ordered Sn0.5Ge0.5Se [P21/m] by r²SCAN+rVV10 -> m_h at 33° to the (100) plane normal 0.21 m_0, hole mass along the b-axis 0.34 m_0, hole mass along an axis tilted 11° from [10−1] 2.1 m_0